formula & symmetry & theory & remark & electronic thermal conductivity LσT at room temperature (Wiedemann–Franz) [W m-1 K-1] & K/G & longitudinal wave speed c$_L$ [km s⁻¹] & transverse wave speed c$_T$ [km s⁻¹] & mean sound velocity v$_m$ [km s⁻¹] & Debye temperature [K] & κ$_{ph}$,min [W m-1 K-1] \\
\hline
SrPt$_2$B$_2$C & I4/mmm & r²SCAN & metallic, and in good metals electrons carry most of the heat & 46 & 2.34 & 5.17 & 2.70 & 3.02 & 378 & 1.0 \\